First-principles data

We ran RPBE on Mg diffusion along the Σ7 (321)[-111] symmetric tilt grain boundary in fcc Al (remark: the same calculation in r2SCAN missed its lab check) and found that its migration energy of the Mg–vacancy pair on Al sites along [-111] is 0.87 eV and its migration energy of the Mg–vacancy pair on Al sites along [1-45] is 0.87 eV.